Calculated properties

formula	symmetry	system	functional	result
C15 CaIr2	No. 227	-	r2SCAN meta-GGA	elongation of the equilibrium shape 1; flatness of the equilibrium shape 1; share of the equilibrium shape on its main form of face 40 %; mean surface energy of the equilibrium shape 1.776 J/m²; formation energy of a 5 nm particle -0.280 eV per atom; sphericity of the equilibrium shape 0.97
Bi1 I10 In1 O30 Rb4	No. 5	treated as non-magnetic	r²SCANh	calculated least direct gap 4.40 eV; density 5.11 g/cm³
Zn3WN4	Pmn21	temperature: 300, doping: 20	r²SCAN's bands with HSE06's correction to the gap (with spin-orbit coupling)	calculated band gap with spin-orbit coupling, negative for an overlap 3.85 eV
Cl1 K2 O1 Rb1	No. 127	-	r²SCAN+rVV10	density 2.64 g/cm³; energy above competing phases 41 meV/atom; cohesive energy 2.97 eV/atom